First-principles data

Formula  Functional  log10 of the forward rate constant in s⁻¹ at 200 °C  log10 of the forward rate constant in s⁻¹ at 300 °C  log10 of the forward rate constant in s⁻¹ at 400 °C  log₁₀(k_−1/s⁻¹), reverse step, per site with θ = 1 for each reacting adsorbate, T = 300 °C  log10 γ at 300 °C, γ = reaction probability per gas-surface collision
C₂H₂(ads) → CHC(ads) + H(ads) on the Rh(100) surface  harmonic transition-state theory on RPBE//rev-vdW-DF2  5.7  7.1  8.1  6.9  0.0